Calculated properties

When the (130) facet of orthorhombic Ni₄YSi (No. 65) (spin polarisation off) is calculated with r²SCAN, the electron work function is 4.2 eV.